Computed values

TaVSb4 (space group Cm); r2SCAN (remark: with spin-orbit coupling); signed distance to the hull of all other phases (positive above): 51 meV atom⁻¹
Y2HPO2 (space group Cmcm); r2SCAN+D4; signed distance to the hull of all other phases (positive above): 45 meV atom⁻¹
TiNbO4 (space group C2/c); r2SCAN+U; signed distance to the hull of all other phases (positive above): 68 meV atom⁻¹
KBa2SrPOTe (space group Imm2); r2SCAN+rVV10; signed distance to the hull of all other phases (positive above): 63 meV atom⁻¹
RhGa6 (space group C2/c); r2SCAN; signed distance to the hull of all other phases (positive above): 41 meV atom⁻¹; density of states at the Fermi energy: 0.27 per eV per atom
Fe5Ti2WO12 (space group P1); r2SCAN+U; signed distance to the hull of all other phases (positive above): 22 meV atom⁻¹
Mg8Cu2AgIn3 (space group P4/mmm); r2SCAN; signed distance to the hull of all other phases (positive above): 42 meV atom⁻¹; density of states at the Fermi energy: 0.34 per eV per atom
Hf4Ti2RhIr5Bi2Sb4 (space group P-4m2); r2SCAN; signed distance to the hull of all other phases (positive above): 21 meV atom⁻¹; cohesive energy per atom: 5.93 eV/atom
Sc2O2Te (space group C2/c); r2SCAN; signed distance to the hull of all other phases (positive above): 15 meV atom⁻¹
RbTaN2 (space group I-42d); r2SCAN; signed distance to the hull of all other phases (positive above): -232 meV atom⁻¹
TlNbO2F2 (space group Amm2); r2SCAN+rVV10 (remark: with spin-orbit coupling); signed distance to the hull of all other phases (positive above): 31 meV atom⁻¹
Zn11Pb (space group I4_1/amd); r2SCAN (remark: with spin-orbit coupling); signed distance to the hull of all other phases (positive above): 38 meV atom⁻¹
Bi6O6TeBr4 (space group Amm2); HSE06 (remark: with spin-orbit coupling); signed distance to the hull of all other phases (positive above): 42 meV atom⁻¹
La3Ti2Ge2Si2N11 (space group P4_2bc); r2SCAN; signed distance to the hull of all other phases (positive above): 12 meV atom⁻¹
Be2PH (space group Cmcm); r2SCAN+rVV10; signed distance to the hull of all other phases (positive above): 37 meV atom⁻¹
YReCo (space group Imma); r2SCAN (remark: with spin-orbit coupling); signed distance to the hull of all other phases (positive above): 91 meV atom⁻¹
Sc3SiB5 (space group P-62m); r2SCAN+rVV10; signed distance to the hull of all other phases (positive above): 24 meV atom⁻¹; density of states at the Fermi energy: 0.26 per eV per atom
PbHfO3 (space group I4/m); r2SCAN (remark: with spin-orbit coupling); signed distance to the hull of all other phases (positive above): 99 meV atom⁻¹
HgSn6 (space group Cmcm); r2SCAN+rVV10 (remark: with spin-orbit coupling); signed distance to the hull of all other phases (positive above): 62 meV atom⁻¹
CaNb2CN2 (space group P-3m1); r2SCAN; signed distance to the hull of all other phases (positive above): -18 meV atom⁻¹; density of states at the Fermi energy: 0.18 per eV per atom
Cs2RbAg2GaS4 (space group P2_1/c); r2SCAN+rVV10; signed distance to the hull of all other phases (positive above): 32 meV atom⁻¹
MgSi2B2 (space group P-3m1); r2SCAN+rVV10; signed distance to the hull of all other phases (positive above): 93 meV atom⁻¹; density of states at the Fermi energy: 0.04 per eV per atom
Hf3Ni3AlGeAs (space group C222_1); r2SCAN (remark: with spin-orbit coupling); signed distance to the hull of all other phases (positive above): 42 meV atom⁻¹
Ga4Te3Se3 (space group P1); r2SCAN+rVV10; signed distance to the hull of all other phases (positive above): 19 meV atom⁻¹